Calculations on the H1 Ho1 O1 (110) surface (F-43m) (slab thickness = 3.7 Å) with HSE06 yield an E_vac − E_CBM of 1.29 eV.
With r2SCAN, we obtain for Ga substituting for Sn in C2 Ge3 Si3 Sn2 (C2) (1/6 substitution) a length of lattice vector a of 11.32 Å, a b lattice parameter of 5.250 Å, a c-axis length of 8.175 Å, a d_avg (doped site to nearest atom) of 2.084 Å and a lattice volume change on a per-atom basis of -1.497 %.
With r2SCAN, we obtain for the Ir1 O3 Sr2 (100) surface (Immm) (slab thickness = 5.5 Å) an electronic DOS in a window of about ±0.2 eV centered on the Fermi energy of 0.577 states/eV per atom.
With OFR2, we obtain for the Ag3 Te1 (10-11) surface (P63/mmc) (slab thickness = 10.6 Å) a vacuum work function of 4.49 eV.
With rMS-RPBEl, we obtain for Fe1 S4 Sc2 (I41/amd) an electronic DOS in a window of about ±0.4 eV centered on the Fermi energy of 0.388 states/eV per atom, a spin polarization P close to the Fermi level of -97.48 % and a largest local spin magnetic moment μ_spin of 3.341 μB.
Calculations on cubic Laves phase TaCr2 with LDA yield an electronic DOS in a window of about ±0.4 eV centered on the Fermi energy of 1.100 states/eV per atom.
With r2SCAN, we obtain for Ge substituting for P (next to 4 Ga) in As1 Ga4 In2 P5 (R3) (1/10 substitution) a substitution energy E_sub of 1.43 eV.
With r2SCAN, we obtain for La5PSe4 (I4/mmm) a length of lattice vector a of 4.309 Å, a c-axis length of 30.51 Å, a density of 6.104 g/cm3, an average nearest-neighbour interatomic distance of 3.015 Å and a minimum interatomic distance of 2.935 Å.
Calculations on the Ca1 Sc1 Se2 (100) surface (P4/nmm) (slab thickness = 7.9 Å) with vdW-DF3-opt2 (remark: doubtful: it includes the strain energy of another functional's geometry) yield a specific surface energy of 0.95 J/m².
With LDA, we obtain for a neutral O vacancy (next to 1 Al and 3 Ga) in CuGa4AlO8 (F-43m) (28-atom cell, from the pure elements) (remark: doubtful: it includes the strain energy of another functional's geometry) a formation enthalpy of 6.06 eV.
With PBEsol, we obtain for the neutral Ar interstitial in N6 W1 Zr3 (Cmc21) (supercell of 40 atoms) a largest displacement magnitude among host-lattice atoms of 1.655 Å.
Calculations on In3 Ru1 (P42/mnm) with HSE12s yield a calculated bandgap of 0.46 eV.
With r²SCAN+SOC, we obtain for neutral Re on the Se site (site 2 of 4) in Mo1 Nb2 Re1 Se8 (Pmm2) (24-atom supercell, elemental reference states) (remark: doubtful: it includes the strain energy of another functional's geometry) a formation enthalpy of 4.57 eV.
With WC, we obtain for C2 Si1 Ti1 (Pmc21) a conduction-band effective mass of 1.08 m₀.
With PBEsol, we obtain for the As4 Be1 Ge2 Zn1 (100) surface (I-4) (slab thickness = 11.0 Å) an E_vac − E_CBM of 4.38 eV.
With LDA, we obtain for Cu substituting for Ru in Ni1 Ru1 W2 (P4/mmm) (1/8 substitution) an electronic DOS in a window of about ±0.4 eV centered on the Fermi energy of 0.639 states/eV per atom.